Ta(NMe2)5 adsorbed on β-Si3N4(0001) with 6.0 OH and 6.0 NH per nm² (molecular adsorption, coverage 0.67 nm⁻²) was studied in r²SCAN+rVV10 (remark: the surface is metastable, as it has a lower form; at best metastable, as a reacted form is lower in r2SCAN+rVV10), where its shortest hydrogen bond (O-H···N, from the surface's H to the acceptor) equals 1.58 Å, its largest change in Ta-N bond length on adsorption equals 0.103 Å and its largest change in C-N bond length on adsorption equals 0.024 Å. A Zn atom (bonded to 5 O at 1.94 to 2.35 Å) in amorphous oxide with a metal composition of In:Ga:Zn = 1:2:1 (pristine, quenched model 3) was studied in r²SCAN with semicore states (remark: such values missed their lab check; a learned potential made the glass), where its quadrupole coupling C_Q of ⁶⁷Zn equals -19.0 MHz. Within r²SCAN-D4/SMD//B3LYP-D4 with 12 explicit outer waters, the aqueous half-reaction [Ce(C2H5NO2)(OH)(H2O)5]³⁺ + H2O + e⁻ ⇌ [Ce(C2H4NO2)(H2O)7]²⁺ (ligand, in any protonation state: glycinate) (remark: the method's mean absolute error on like measurements is 0.30 V; Ce's f orbital was held fixed, which can move it by several kJ/mol) is found to have a standard reduction potential vs SHE of 0.79 V. B on Si's site next to In on Si's site in diamond cubic Si in Fd-3m (charge -1, spin 1/2, about C3v symmetry, nucleus: B with 3 Si at 2.04 Å and 1 In at 2.46 Å, part of the defect and with the most spin) was studied in r²SCAN on HSE06 geometries, where its quadrupole coupling eQVzz/h of ¹¹B equals 1.42 MHz and its net spin on the atom (in its Voronoi cell) equals 0.285 electrons.